First-principles data

CoLa2O6Ti [Fm-3m] by PBEsol (remark: not the ground state; doubtful: it includes the strain energy of another functional's geometry) => E_f -2.8 eV/atom
Au2CuIn3Sn6 [P3m1], +1.6% biaxial strain in the (0001) plane, other dimensions held by PET-OMat-S (machine-learned potential) => strain-induced change in total energy 4.146 meV/atom, average in-plane normal stress (+ tensile, − compressive) 1.592 GPa
ordered Sn0.125Ge0.125Si0.75 [R3m] by GW (G0W0 from PBE) => theoretical VBM–CBM gap 0.6 eV
O8Ta3W [Cmmm] by PBEsol => E_f -2.5 eV/atom